Computed values

| formula | symmetry | system | expt. | theory | result |
|---|---|---|---|---|---|
| pseudobrookite-type Sc2TiO5 | - | temperature: 300 | - | DFT (r2SCAN) | lattice thermal conductivity along [001] at room temperature obtained by solving the BTE with r2SCAN force constants 9.54 W/(m K) |
| MgAl10O16 | Cm | temperature: 300 | - | DFT (r2SCAN) | lattice thermal conductivity along [001] at room temperature obtained by solving the BTE with r2SCAN force constants 22.33 W/(m K) |
| CaMg3(CO3)4 | R-3, rhombohedral | temperature: 300 | - | DFT (r2SCAN) | lattice thermal conductivity along [001] at room temperature obtained by solving the BTE with r2SCAN force constants 6.15 W/(m K) |
| Hf3SnO8 | P1 | temperature: 300 | - | DFT (r2SCAN) | lattice thermal conductivity along [001] at room temperature obtained by solving the BTE with r2SCAN force constants 5.86 W/(m K); increase in κ_L from natural abundance to isotopically pure at room temperature in r2SCAN 0.38 % |
| cadmium telluride | - | temperature: 300 | thermal conductivity 5.85 W/(m K) (sphalerite, 300 K) | DFT (r2SCAN) | lattice thermal conductivity along [001] at room temperature obtained by solving the BTE with r2SCAN force constants 6.04 W/(m K) |
| AgMgGaTe3 | C222_1, orthorhombic | temperature: 300 | - | r²SCAN+rVV10 | lattice thermal conductivity along [001] at room temperature obtained by solving the BTE with r2SCAN force constants 2.03 W/(m K) |
| InSiS3 | R-3 | temperature: 300 | - | r²SCAN+rVV10 | lattice thermal conductivity along [001] at room temperature obtained by solving the BTE with r2SCAN force constants 2.22 W/(m K) |
| LuBiS3 | Pnma, orthorhombic | temperature: 300 | - | DFT (r2SCAN) | lattice thermal conductivity along [001] at room temperature obtained by solving the BTE with r2SCAN force constants 1.36 W/(m K) |
| Ruddlesden–Popper Ba3Sn2O7 | - | temperature: 300 | - | DFT (r2SCAN) | lattice thermal conductivity along [001] at room temperature obtained by solving the BTE with r2SCAN force constants 3.36 W/(m K) |
| Zn3Ga2Se6 | C2 | temperature: 300, grain: 20 | - | DFT (r2SCAN) | lattice thermal conductivity along [001] at room temperature obtained by solving the BTE with r2SCAN force constants 7.41 W/(m K) |
| LaYO2(O2) | P2_1/m, monoclinic | temperature: 300 | - | DFT (r2SCAN) | lattice thermal conductivity along [001] at room temperature obtained by solving the BTE with r2SCAN force constants 5.26 W/(m K) |
| Cd5SeS4 | Cmc2_1, orthorhombic | temperature: 300 | - | DFT (r2SCAN) | lattice thermal conductivity along [001] at room temperature obtained by solving the BTE with r2SCAN force constants 7.95 W/(m K) |